With r2SCAN+rVV10, we obtain for the etch step (*Ge)(*GeH)2Ge(CH3) + H2O(g) → (*Ge)(*GeH)Ge(CH3)(OH) + *GeH2 (H2O breaking the Ge-Ge chain bond) on Ge(110), with one H on each top Ge atom (1.36 nm² cell) a ΔZPE_ads (before reaction) of 0.02 eV and a vibrational zero-point correction to the product energy with respect to the infinitely separated reactants of 0.01 eV.

With RPBE ΔSCF on r2SCAN+rVV10 geometries, we obtain for a C atom (in CH2O; bonded to 2 H and O, and to Rh of the surface) of the adsorbed product of the step OMe* → H2C=O* + H* (earlier: OMe is adsorbed alone) on bare Rh(111) (coverage 1.01 per nm²) (remark: the product may have lower forms) a C 1s BE (vs. E_F, one-point calibration to experiment) of 284.49 eV.

Calculations on the germanium–vacancy complex (GeLa–VLa) in hexagonal La2O3 (charge -1, spin 1/2, about C1 symmetry, nucleus: O with 4 La at 2.37 to 2.48 Å, 2.78 Å from the atom with the most spin) with HSE (remark: this charge is never the stable one) yield a PAW-sphere p spin population of the atom of 0.049 electrons.

With rev-vdW-DF2//r2SCAN+rVV10, we obtain for the reaction SiH2Br2(g) → SiH2Br* + Br* (dissociative adsorption) at neighbouring atoms of two dimers in one row (bare Si and bare Si) on Si(001)-(2×1) with all other surface sites capped by H (A = 2.36 nm² per surface cell) (remark: r2SCAN+rVV10 missed its lab check on barriers; a barrierless path may exist) an E_a from the adsorbed state of 0.01 eV, a TS energy vs. separated reactants of -0.63 eV, a reverse activation barrier E_a(rev) of 2.02 eV and a maximum uphill energy along the reaction pathway, from any state to any later one of 0.01 eV.

With GGA-PBEsol, we obtain for the band of the bend of CH bonded to two C and Ru (the 6th highest in wavenumber of 7 such; 2 modes per cell) at the reacting site after the step Ru(chd)(CO)3 → Ru(chd)(CO)2* + CO (chd = 1,3-cyclohexadiene) on β-Si3N4(0001) (NH2: 6.0 nm⁻², NH: 6.0 nm⁻²) (in-plane cell area of 1.5 nm²) (remark: not checked against measurements; the product may have lower forms) a per-cell infrared absorption intensity for light polarized normal to the surface of 0.6 km/mol.

With rev-vdW-DF2, we obtain for AlH(CH3) adsorbed on Al-terminated θ-CuAl2(001) precovered with 2.2 dmap per nm² (1.83 nm² cell, dmap: 1-dimethylamino-2-propoxide) (remark: the surface itself rearranges) a nearest-neighbour distance from adsorbate Al to surface Al of 2.62 angstrom, a d(H_ads–Al_surf), shortest of 1.77 angstrom, a length of the Al–C bond in the adsorbed state of 1.99 angstrom, a length of the C–H bond in the adsorbed state of 1.10 angstrom and a length of the Al–H bond in the adsorbed state of 1.74 angstrom.

Calculations on the reaction C2H2* → CHC* + H* on Si-terminated ZrSi2(021) (axes c < a < b) with rev-vdW-DF2 yield a C–H distance in the transition state, breaking bond of 1.53 angstrom, a transition-state imaginary-mode wavenumber with immobile slab atoms, sign dropped of 1098 cm^-1, a q_ads(TS), net Bader charge of -2.08 e and a ΔE_ZPE‡ for the forward reaction of -0.18 eV.

With r²SCAN, we obtain for the sulfur–carbon complex (S_C–C_i) in 4H-SiC (h configuration on the C sublattice, M(q = 0) = 0 μ_B, M(q = -1) = 1 μ_B) (remark: it has rearranged away from the named sites; this method missed its lab check) a (0/-1) charge transition level above the VBM of 2.51 eV and a (0/-1) charge transition level below the CBM of 0.09 eV.

Calculations on the fluorine–strontium complex (FO–SrHf) in hafnium zirconium oxide HfZrO4 (Pc) (polar orthorhombic phase, Hf and Zr in alternate (001) planes, charge 0, spin 1/2, on the O site with 2 Hf and 1 Zr at a mean 2.11 Å, about C1 symmetry, nucleus: F with 1 Zr at 2.15 Å, 1 Hf at 2.17 Å, 1 Sr at 2.25 Å and 1 O at 2.35 Å, part of the defect, 5.23 Å from the atom with the most spin) with PBEsol on HSE06 geometries (remark: this charge is never the stable one; the defect's images may have set the spin's place) yield a N↑ − N↓ in the atom's Voronoi cell of 0.001 electrons.

Calculations on β-Ga2O3:Ta (C2/m) with [Ta] = 1.6×10²¹ cm⁻³ (4.17% of the Ga sites) (charge-neutral periodic doping, site bonded to 6 oxygen atoms, cell fixed to the undoped r2SCAN lattice, dopant site symmetry m, no spin-orbit interaction) with LAK on r2SCAN geometries (remark: not checked against measurements) yield a CBM weight on Ta of 21 % and a minority-minus-majority spin splitting of the conduction band minimum (CBM) of 0.141 eV.

With r2SCAN with HSE06 band edges, we obtain for an iron interstitial defect (Fe_i) in fluorite CeO2 (atoms exchanged with reservoirs of the pure elements) (remark: a lower state may be missing; not checked against measurements) a defect formation enthalpy with the Fermi energy at midgap of 0.74 eV and a lowest-formation-energy charge state at midgap of 2 e.

Calculations on Be-Zr codoped zincblende AlN with 12.5% and 12.5% of the cations replaced, respectively (fully relaxed, single Al36Be6Zr6N48 SQS) with HSE06 on r2SCAN+rVV10 geometries (remark: not checked against measurements) yield an energy relative to the wurtzite-type (B4) structure of 51.5 meV per formula unit.